| Crystal | Symmetry | Method | Remark | ΔE_mix vs. Pm-3m CaSnO3 and Pm-3m SrSnO3 [meV/atom] |
|---|---|---|---|---|
| SrCaSn2O6 | Fm-3m | MACE-MPA-0 (machine-learned potential) | doubtful: the cell and its end members may not have kept one structure | 1.607 |